(10-14) ordered Ba<sub>0.5</sub>Sr<sub>0.5</sub>O surface (space group R-3m) by r²SCAN -> specific surface energy 0.47 J/m^2